At the PET-OMat-S+D3(BJ) (machine-learned potential) level, ordered Sc₀.₅In₀.₅N (C2, no. 5) shows a volume of 12.0 Å³/atom.